DFT results

According to WC, MgCu2 in #139 (+3% [100] uniaxial strain, lateral dimensions fixed) has an electronic density of states near the Fermi level (within about 0.2 eV) of 0.314 states/eV per atom, an average vF of 10.53 10⁵ m/s and a uniaxial stress σ (positive in tension) of 2.766 GPa.